At the HSEsol level, cubic intermetallic FeIn4 (Im-3m) (remark: doubtful) shows a Voigt-Reuss-Hill Poisson ratio ν_VRH of 0.272, a polycrystalline longitudinal sound velocity of 3.727 km/s, a polycrystalline transverse sound velocity of 2.086 km/s and an elastic Debye temperature θ_D of 241.5 K. At the B3LYP level, tetragonal lanthanum bismuth aluminum oxide (La2BiAlO6) (I4/m) shows a photon energy at which the absorption coefficient reaches 10 μm⁻¹ of 4.834 eV, a reflectance at 589 nm of 13.92 %, a refractive index at 589 nm of 2.190, a k (589 nm) of 0.000, a refractive index at 193 nm of 2.996 and a k (193 nm) of 1.168. At the r²SCAN level, delta′-dititanium nitride (+1.5% biaxial strain in the (110) plane) shows an out-of-plane strain ε_⊥ for the (110) orientation of -1.195 %. At the MGGAC level, tetragonal calcium hafnium oxide (Ca4Hf3O10) (I4/mmm) shows a directionally averaged hole effective mass (harmonic mean) of 1.427 m₀. According to RS-DDH, double perovskite tricalcium tungstate has a calculated lowest direct band-gap energy E_dir of 5.540 eV. At the LDA level, trigonal cesium sodium vanadium iodide (Cs2NaVI6) (P-3m1) (remark: doubtful: it includes the strain energy of another functional's geometry) shows a formation energy of -1.35 eV atom⁻¹. At the B3PW91 level, monoclinic ordered GaTe0.625Se0.375 (Pm) (Pm order with 19% unlike pairs) shows a calculated lowest direct band-gap energy E_dir of 1.554 eV. At the GGA-PBEsol level, orthorhombic intermetallic AuCu4In (Cmmm) (remark: without LO-TO splitting) shows an ω_max(Γ) of 221 cm^-1.